Calculated properties

Bi4GdO8 (space group Cm, no. 8) by Meep, on r2SCAN → extinction ratio of the wire-grid polariser at a wavelength of 365 nm 5.8 dB, WGP transmittance at 365 nm 86 %
VCa2O3 (space group P-3m1, no. 164) by Meep, on r2SCAN with the gap of HSE06 → extinction ratio of the wire-grid polariser at a wavelength of 365 nm 1.3 dB, WGP transmittance at 365 nm 94 %
Hf3PN (space group Cmcm, no. 63) by Meep, on r2SCAN → extinction ratio of the wire-grid polariser at a wavelength of 365 nm 23.8 dB, WGP transmittance at 365 nm 65 %
full-Heusler FeCo2Si by Meep, on r2SCAN → extinction ratio of the wire-grid polariser at a wavelength of 365 nm 31.0 dB, WGP transmittance at 365 nm 66 %
V2Ag2O7 (space group C2/c, no. 15) by Meep, on r2SCAN+U with the gap of HSE06 → extinction ratio of the wire-grid polariser at a wavelength of 365 nm 3.3 dB, WGP transmittance at 365 nm 85 %
Ho3As2S (space group Immm, no. 71) by Meep, on r2SCAN+rVV10 → extinction ratio of the wire-grid polariser at a wavelength of 365 nm 20.4 dB, WGP transmittance at 365 nm 69 %
Y2B4C (space group Immm, no. 71) by Meep, on r2SCAN → extinction ratio of the wire-grid polariser at a wavelength of 365 nm 19.4 dB, WGP transmittance at 365 nm 66 %
Sc3AsTe2 (space group R-3m, no. 166) by Meep, on r2SCAN+rVV10 → extinction ratio of the wire-grid polariser at a wavelength of 365 nm 21.2 dB, WGP transmittance at 365 nm 68 %
V (space group Im-3m) by Meep, on r2SCAN+rVV10 → extinction ratio of the wire-grid polariser at a wavelength of 365 nm 47.4 dB, WGP transmittance at 365 nm 59 %
Sc4C2S (space group R-3m, no. 166) by Meep, on r2SCAN → extinction ratio of the wire-grid polariser at a wavelength of 365 nm 21.8 dB, WGP transmittance at 365 nm 67 %
vysotskite (PdS) (space group P42/m), gap: own, wavelength: 365, period: 100, width: 30, height: 150 by Meep, on r2SCAN → extinction ratio of the wire-grid polariser at a wavelength of 365 nm 27.9 dB, WGP transmittance at 365 nm 65 %
Pt3Te2 (space group R32) by Meep, on r2SCAN+rVV10 → extinction ratio of the wire-grid polariser at a wavelength of 365 nm 22.6 dB, WGP transmittance at 365 nm 65 %
SnZr2N (space group P6_3/mmc, no. 194) by Meep, on r2SCAN → extinction ratio of the wire-grid polariser at a wavelength of 365 nm 25.6 dB, WGP transmittance at 365 nm 66 %
α-MoMnO4 (space group C2/m, no. 12) by Meep, on r2SCAN+U with the gap of HSE06 → extinction ratio of the wire-grid polariser at a wavelength of 365 nm 0.2 dB, WGP transmittance at 365 nm 96 %
ZB InAs by Meep, on r2SCAN+rVV10 with the gap of HSE06 → extinction ratio of the wire-grid polariser at a wavelength of 365 nm 22.3 dB, WGP transmittance at 365 nm 69 %
Sc3BiTe2 (space group R-3m, no. 166) by Meep, on r2SCAN+rVV10 → extinction ratio of the wire-grid polariser at a wavelength of 365 nm 22.2 dB, WGP transmittance at 365 nm 68 %